Simulation summary

| crystal | space group | case | method | remark | substitution energy E_sub [eV] |
|---|---|---|---|---|---|
| zinc-blende AlP | F-43m | Hg substituting for Al, 1 in 16 | DFT (PBEsol) | doubtful: it includes the strain energy of another functional's geometry | 2.31 |